Simulation summary

Compound; Space group; System; Method; Remark; Result
PbZrO4; P2/c; (010) surface; r²SCAN+rVV10; -; "semilocal ionisation energy 7.30 eV; semilocal electron affinity 4.99 eV"
orthorhombic Pd₄PbSb₃; Imm2; -; DFT-r2SCAN; -; theoretical band gap 0.00 eV
trigonal MgAl₂Ge₂ (0001); P3̄m1; -; DFT-r2SCAN; -; adsorption energy of whole NH3 in r2SCAN -1.03 eV
Na2ZrCl6; R-3; (0001) surface; HSE06, as a correction to r²SCAN+rVV10; -; "ionisation energy by HSE06 8.85 eV; electron affinity by HSE06 at the most stable face 3.94 eV"
tetragonal Cu₂InBSe₄; I4̄2m; -; DFT-r2SCAN; -; theoretical band gap 0.12 eV
Zn5Te4S; Imm2; (100) surface; the study of adsorption in HSE06+D4 (starting from r²SCAN's structures); -; adsorption energy of CO by HSE06+D4 -0.41 eV
CrN2; P63/mmc; -; r²SCANh; -; "theoretical least direct gap 1.02 eV; density 5.78 g/cm³; energy above competing phases 457 meV/atom"
ZrMn2; P63/mmc; (10-10) surface; DFT-r2SCAN; -; "adsorption energy of H by r2SCAN -0.97 eV; adsorption energy of N by r2SCAN -2.52 eV; adsorption energy of H less that of N by r2SCAN 1.55 eV"
A15 V₃Pd (100); Pm3̄n; -; DFT-r2SCAN; -; surface energy 2.54 J/m2
Hf44TiB90; Cmmm; -; DFT-r2SCAN; -; energy of formation -1.07 eV/atom
TaAl15Sb12As4; R3m; -; DFT-HSE06; -; theoretical band gap 0.98 eV
Ca17PbGa18Se18S27; P3m1; -; vdW-DF-cx; -; "density 3.78 g/cm³; energy above competing phases 41 meV/atom"
tetragonal PbLaO; P4/nmm; -; DFT-r2SCAN; -; "density 8.26 g/cm³; energy above competing phases -48 meV/atom; cohesive energy 5.54 eV/atom; states at Fermi level 0.21 per eV per atom"
tetragonal BaCuTe₂ (113); P4/nmm; -; DFT-r2SCAN; -; work function 4.58 eV
triclinic Cu₉Co₃B₈O₂₄; P1; -; r²SCAN+U; -; energy of formation -1.71 eV/atom
orthorhombic MgZn₂Te₃; Imm2; against: water; G0W0@r²SCAN; -; theoretical band gap by G0W0 2.94 eV
hexagonal LaNi₃Ge₂; P6₃/mmc; -; DFT-r2SCAN; -; energy of formation -0.58 eV/atom
Th2Ir5B4; Fmmm; (010) surface; RPBE; on the Th2Ir side of (010), next to Ir and Th; "barrier to splitting adsorbed N2 in RPBE 0.87 eV; energy of N2's fragments side by side in RPBE -1.52 eV; transition-state energy for splitting N2 in RPBE -0.004 eV"
trigonal BaMgO₂; P3₁21; -; the RPA on the rivals' mixture (on r²SCAN's orbitals); -; energy above the rivals' mixture by the RPA 66 meV per atom
tetragonal PbSi₃; P4̄m2; face: (0 0 1); DFT-r2SCAN; with most of the surface rearranged; "mean surface energy of the equilibrium shape 0.70 J/m²; share of the equilibrium shape on its main form of face 63 %; flatness of the equilibrium shape 1.09; elongation of the equilibrium shape 1; sphericity of the equilibrium shape 0.94; formation energy of a 5 nm particle 0.421 eV per atom"
La4S3I; P63/mmc; -; DFT-r2SCAN; -; volume 27.7 Å³/atom
monoclinic Cs₃(SeH)Se (010); P2₁/c; -; r²SCAN+rVV10; -; surface energy 0.23 J/m2
hexagonal ScMn₆GaSn₅; P6̄m2; -; DFT-r2SCAN; -; "shear modulus 52 GPa; Young's modulus 125 GPa"
rhombohedral Nb₂Ru₃Ge₂; R3m; -; DFT-r2SCAN; -; "density 9.49 g/cm³; energy above competing phases -41 meV/atom; cohesive energy 6.11 eV/atom"
NiAs-type CuSn (112̄2); -; -; BEEF-vdW, on RPBE's structures; -; adsorption energy of H by BEEF-vdW 0.28 eV
orthorhombic HfTiRe (001); Imma; -; DFT-r2SCAN; -; surface energy 2.61 J/m2
orthorhombic LiMg₃Zn; Cmcm; -; DFT-r2SCAN; -; volume 18.7 Å³/atom
rhombohedral Lu₂Co₃Al (213̄1); R3̄m; -; DFT-r2SCAN; -; surface energy 1.78 J/m2
tetragonal Th₂Cu; I4/mcm; -; r²SCAN+rVV10; -; "elongation of the equilibrium shape 1; flatness of the equilibrium shape 1.01; mean surface energy of the equilibrium shape 1.47 J/m²; formation energy of a 5 nm particle 0.209 eV per atom; sphericity of the equilibrium shape 0.97; share of the equilibrium shape on {001} 4.9 %"
Tl3AsSe3; R3m; -; r²SCAN+rVV10; -; "shear modulus 8 GPa; Young's modulus 21 GPa"
monoclinic Ti₂V₃C₄; C2/m; -; a learned potential, Reuss's bound at 300 K, on a structure that the potential relaxed and DFT didn't; -; Reuss bulk modulus at 300 K by a learned potential 227.0 GPa
gamma-zirconium monohydride (201); P4₂/mmc; -; DFT-r2SCAN; -; surface energy 1.78 J/m2